PBEsol predicts that ordered MgS0.5Te0.5 (space group P3m1, trigonal) (at 1 GPa) (remark: without LO-TO splitting) has a highest optical phonon frequency at Γ of 354 cm^-1.

MS-PBEl predicts that PtRu (space group P4/nmm, tetragonal) has a DOS near EF (about ±0.2 eV) of 0.829 states/eV per atom and a mean carrier speed at the Fermi energy of 5.539 10⁵ m/s.

r2SCAN predicts that Rh9VTi2 (space group P-3m1, trigonal) has a cell volume per atom of 13.8 Å³/atom.

r2SCAN gives Zn2Pt2IrNiTa2 (space group C222, orthorhombic) (+1.6% biaxial strain in the (001) plane) a lattice parameter along the a axis of 5.714 Å, a b of 7.509 Å, a lattice parameter c of 5.556 Å, a density ρ of 15.80 g/cc, an average nearest-neighbor distance of 2.720 Å and a shortest center-to-vertex distance in the Pt coordination polyhedron of 2.711 Å.

PBEsol gives Zr2S (space group P63/mmc, hexagonal) (-0.75% uniaxial strain along [0001]) a cell volume per atom of 19.7 Å³/atom.

PBEsol gives ZnHf (space group P4/nmm, tetragonal) a DOS near EF (about ±0.2 eV) of 0.679 states/eV per atom and a mean carrier speed at the Fermi energy of 3.478 10⁵ m/s.

r2SCAN+rVV10 gives PbZr3Ba4O12 (space group Im-3m, cubic) an electron band mass of 0.38 m_0.

PBEsol predicts that NbTa2TiC4 (space group Pmm2, orthorhombic) has a cell volume per atom of 10.7 Å³/atom.

HISS gives Al3ZnZr2 (space group R-3m, rhombohedral) a cell volume per atom of 17.2 Å³/atom.

HSE06 gives RuNiSrGe2 (space group I-4m2, tetragonal) (+3% biaxial strain in the (001) plane, other dimensions held) a softest optical mode frequency at q = 0 (negative if unstable) of 114.9 cm^-1.

vdW-DF-C09 gives K2SiP2 (space group Ibam) (remark: doubtful: it includes the strain energy of another functional's geometry) a formation energy of -0.54 eV/atom.

HSE06 gives CsCl-type PdLi (space group Pm-3m) a DOS near EF (about ±0.2 eV) of 0.164 states/eV per atom and a mean carrier speed at the Fermi energy of 13.85 10⁵ m/s.

LDA gives Ga4InP3Sb2 (space group R3m, rhombohedral) a computed band gap Eg of 0.00 eV.

evGW0@PBEsol predicts that Ga3BP3Sb (space group Amm2, orthorhombic) has a computed min. direct gap of 1.474 eV.

LDA gives AlLiSi (space group F-43m, cubic) a bulk modulus K of 69 GPa.

PBE0 gives rhombohedral molybdenum disulphide (+2% uniaxial strain along [1-100], other dimensions held) a computed band gap Eg of 2.06 eV.